rhombohedral ordered In1.5Al0.5O3 in R3, #146, neutral In antisite on the Al site (InAl), cell size N_atoms = 40 by GGA-PBE => mean outward NN displacement Δr around the defect 0.177 Å, maximum atomic displacement in the host lattice 0.218 Å
rhombohedral ordered Cs0.5Rb0.5H(11-20) slab in R-3m, #166, 8.8 Å thick film by HSE06@PBE => calculated E_g^dir 2.993 eV